DFT results

formula, system, method, remark, Gibbs energy barrier at 25 °C (largest rise from the reactants or any minimum reached first) [kJ/mol]
aqueous-phase reaction of F⁻ with Si(SiH₃)₂(OH)-SiH₃ (Si cluster model) that breaks the Si-Si bond, "3 additional explicit water molecules, 1 M etchant, associative pathway, not the lowest path found", PBE0-D3(BJ)/SMD//B3LYP-D4, "this method missed its lab check; rough, as a constrained structure stands in for a saddle", 79.4